Within HSE06, a Si interstitial in 4H-SiC (P6_3mc, hexagonal) (4H polytype, charge +3, spin 1/2, about C3v symmetry, nucleus: C with 4 Si at 1.81 to 1.90 Å, 3.64 Å from the atom with the most spin, mean of 3 alike) (remark: this charge is never the stable one) is found to have an A_iso(¹³C) of 4.02 MHz, a dipolar ¹³C hyperfine coupling constant T (A∥ = a_iso + 2T) of 0.44 MHz, a net unpaired spin inside the atomic Voronoi polyhedron of 0.003 electrons and a site-projected net spin of p character (PAW sphere) of 0.002 electrons.